Simulation summary

According to Boltzmann equation in r²SCAN, Cs2Na3TaO5 (C2/c, monoclinic) (temperature: 300) has an orientationally averaged κ_lat at 300 K from r2SCAN of 1.12 W m-1 K-1, a κ_lat along the lowest-conductivity axis (T = 300 K, BTE, r²SCAN) of 0.75 W m-1 K-1, a κph anisotropy ratio (max/min, 300 K, r2SCAN-BTE) of 2.16, a ⟨Γ/ω⟩ (phonon BTE, r2SCAN, 300 K) of 4.2 % and a relative coherence contribution to the lattice thermal conductivity at 300 K (BTE, r2SCAN) of 24 %.